crystal; space group; method; result
α-WSi2; -; DFT-r2SCAN; maximum ρλ over the transport axes 55.3 ×10⁻¹⁶ Ω m²
orthorhombic ordered LaSe0.2S0.8; Immm; r²SCAN+rVV10; maximum ρλ over the transport axes 13.6 ×10⁻¹⁶ Ω m²
α-WB; -; DFT-r2SCAN; maximum ρλ over the transport axes 14.5 ×10⁻¹⁶ Ω m²
trigonal AlAgLi; P3m1; DFT-r2SCAN; maximum ρλ over the transport axes 20.1 ×10⁻¹⁶ Ω m²
orthorhombic PtPdV2; Cmmm; DFT-r2SCAN; maximum ρλ over the transport axes 12.8 ×10⁻¹⁶ Ω m²
hexagonal Sr3Ge5; P-62m; DFT-r2SCAN; maximum ρλ over the transport axes 39.4 ×10⁻¹⁶ Ω m²
orthorhombic Ga3MoMg2; Cmcm; DFT-r2SCAN; maximum ρλ over the transport axes 29.7 ×10⁻¹⁶ Ω m²
trigonal CuIr2Mg6; P-3m1; DFT-r2SCAN; maximum ρλ over the transport axes 16.7 ×10⁻¹⁶ Ω m²
NiIr4CuGa2; P4/mmm; DFT-r2SCAN; "maximum ρλ over the transport axes 13.3 ×10⁻¹⁶ Ω m²; charge-current spin polarization P_j 47 %"
tetragonal GaHfRh2; I4/mmm; DFT-r2SCAN; maximum ρλ over the transport axes 89.5 ×10⁻¹⁶ Ω m²
orthorhombic SnHf2Y; Cmcm; DFT-r2SCAN; "maximum ρλ over the transport axes 105 ×10⁻¹⁶ Ω m²; charge-current spin polarization P_j 4 %"
monoclinic Bi2GaMg3; C2/m; r²SCAN+rVV10; maximum ρλ over the transport axes 35.1 ×10⁻¹⁶ Ω m²
tetragonal Pd12MoMg3; P4/mmm; DFT-r2SCAN; maximum ρλ over the transport axes 27.3 ×10⁻¹⁶ Ω m²
orthorhombic SnGa5Zn2; Immm; DFT-r2SCAN; maximum ρλ over the transport axes 10.3 ×10⁻¹⁶ Ω m²
monoclinic La4GeAs2S; P2/m; r²SCAN+rVV10; maximum ρλ over the transport axes 126 ×10⁻¹⁶ Ω m²
tetragonal ZnNiSi; P4/nmm; DFT-r2SCAN; maximum ρλ over the transport axes 9.34 ×10⁻¹⁶ Ω m²